DFT results

PET-OMat-S (machine-learned potential) predicts that TiAlAg2 [Cmcm] (remark: doubtful: the cell and its end members may not have kept one structure) has a ΔH_mix relative to TiAg3 (P63/mmc) and TiAl3 (P63/mmc) of -65.32 meV/atom.
r²SCAN predicts that Ti2Al3Ag3 [Pm] (remark: doubtful: the cell and its end members may not have kept one structure) has a ΔH_mix relative to TiAg3 (P63/mmc) and TiAl3 (P63/mmc) of -54.31 meV/atom.